| crystal | space group | functional | remark | result |
|---|---|---|---|---|
| FeSn(PO4)2 | P21/m, monoclinic | HSE06 | - | calculated minimum vertical gap between the valence and conduction bands 2.25 eV; calculated energy gap including spin-orbit interaction 2.25 eV |
| Cs2PdBr2F4 | I4/mmm, tetragonal | HSE06 | - | calculated minimum vertical gap between the valence and conduction bands 1.76 eV; calculated energy gap including spin-orbit interaction 1.57 eV; calculated minimum vertical band gap in the presence of SOC 1.64 eV |
| Cs2B6H6 | Fm-3m, cubic | HSE06 | - | calculated minimum vertical gap between the valence and conduction bands 5.34 eV; calculated energy gap including spin-orbit interaction 5.17 eV |
| K2Cd3Br8 | C2/m | r2SCAN+rVV10 | - | calculated minimum vertical gap between the valence and conduction bands 3.55 eV |
| Ba2CaH6 | P-3m1, trigonal | HSE06 | - | calculated minimum vertical gap between the valence and conduction bands 3.41 eV; calculated energy gap including spin-orbit interaction 3.05 eV |
| Cu2ZrSn2S5 | C2/m | HSE06 | - | calculated minimum vertical gap between the valence and conduction bands 1.19 eV; calculated energy gap including spin-orbit interaction 0.70 eV; calculated minimum vertical band gap in the presence of SOC 1.18 eV |
| Fr2AgInCl6 | Fm-3m, cubic | HSE06 | - | calculated minimum vertical gap between the valence and conduction bands 2.39 eV; calculated energy gap including spin-orbit interaction 2.37 eV; calculated minimum vertical band gap in the presence of SOC 2.37 eV |
| K4Nb2OS10 | Pca21 | HSE06 | - | calculated minimum vertical gap between the valence and conduction bands 2.47 eV; calculated energy gap including spin-orbit interaction 2.47 eV |
| Na3Ba3BiAs2 | P-62m, hexagonal | HSE06 | - | calculated minimum vertical gap between the valence and conduction bands 1.32 eV; calculated energy gap including spin-orbit interaction 1.04 eV; calculated minimum vertical band gap in the presence of SOC 1.04 eV |
| LiRhSe2 | P-3m1, trigonal | r2SCAN | - | calculated minimum vertical gap between the valence and conduction bands 0.92 eV |
| K2ZnBr4 | P21, monoclinic | HSE06 | - | calculated minimum vertical gap between the valence and conduction bands 5.03 eV; calculated energy gap including spin-orbit interaction 4.93 eV |
| Rb2GdTmO4 | P-3m1 | HSE06 | 4f levels left out | calculated minimum vertical gap between the valence and conduction bands 5.22 eV |
| CsScNpS5 | Cmcm, orthorhombic | HSE06 | - | calculated minimum vertical gap between the valence and conduction bands 1.88 eV |
| K2Li2PdO4 | C2/m, monoclinic | HSE06 | - | calculated minimum vertical gap between the valence and conduction bands 2.86 eV; calculated energy gap including spin-orbit interaction 2.58 eV |
| C6H3Cl2OTl | P21/c, monoclinic | HSE06 | - | calculated minimum vertical gap between the valence and conduction bands 3.93 eV; calculated energy gap including spin-orbit interaction 3.58 eV; calculated minimum vertical band gap in the presence of SOC 3.73 eV |
| Li2CuNpS4 | P2/m, monoclinic | HSE06 | - | calculated minimum vertical gap between the valence and conduction bands 0.34 eV |